First-principles data

C (space group Fd-3m), Al on C's site next to Mg on C's site, charge 0, spin 1/2, about Cs symmetry, nucleus: C with 3 C at 1.48 to 1.63 Å, 1 Mg at 1.83 Å and 1 Al at 2.23 Å, 3.02 Å from the atom with the most spin, mean of 2 alike by DD-PBE0 on HSE06 geometries → isotropic ¹³C hyperfine coupling a 18.6 MHz, axial ¹³C hyperfine coupling b (A∥ = a + 2b) 8.41 MHz, net spin on the atom (in its Voronoi cell) 0.067 electrons
3C-CSi, substitutional Ag impurity at the Si site, 3C polytype, charge -1, spin 1, about C3v symmetry, nucleus: C with 4 Si at 1.87 to 1.89 Å, 2.91 Å from the atom with the most spin, mean of 3 alike by DFT-HSE06 → isotropic ¹³C hyperfine coupling a 3.57 MHz, axial ¹³C hyperfine coupling b (A∥ = a + 2b) 1.23 MHz, net spin on the atom (in its Voronoi cell) 0.020 electrons, net s spin on the atom (in its PAW sphere) 0.001 electrons, net p spin on the atom (in its PAW sphere) 0.012 electrons